DFT results

crystal & symmetry & system & method & remark & activation energy of diffusion at a fixed vacancy concentration [eV] \\
\hline
rhodium silicide (RhSi) & Pnma & palladium diffusion via vacancies, replacing rhodium, paired with a rhodium vacancy, b the shortest and c the longest axis & optB86b-vdW on r²SCAN geometries & the same calculation in r2SCAN missed its lab check; an upper bound & 2.72 \\